crystal & symmetry & system & functional & remark & result \\
\hline
CaCoMnGe2 & I-4m2 & - & PET-OMat-S (machine-learned potential) & - & G_VRH 44.80 GPa; E_VRH 114.5 GPa; elastic stiffness c11 139.4 GPa; elastic stiffness c12 46.64 GPa; elastic stiffness c13 67.09 GPa; elastic stiffness c33 136.7 GPa \\
Sn6STe5 & P-3m1 & -3% equibiaxial strain in (10-10) & PET-OMat-S (machine-learned potential) & without LO-TO splitting & top zone-centre optical mode 184 cm-1 \\
Cd5PbSe4Te2 & P3m1 & - & r²SCAN & - & harmonic mean of the directional hole effective masses 0.375 m₀ \\
CuCrSe2 & R3m & at 10 GPa & r2SCAN+rVV10 & - & density of states within about 0.2 eV of the Fermi energy 0.059 states/eV per atom; spin polarization near the Fermi level 83.01 %; maximum atom-resolved spin moment 2.924 μB \\